We ran PBEsol on GaNi6Ta (P4/mmm, No. 123) and found that its room-temperature resistivity is 16.6 μΩ·cm. When CuZn (P-6m2, No. 187) is calculated with r2SCAN, the room-temperature resistivity is 4.2 μΩ·cm. Experiment gives CuZn (Pm-3m) a resistivity of 5 μΩ cm.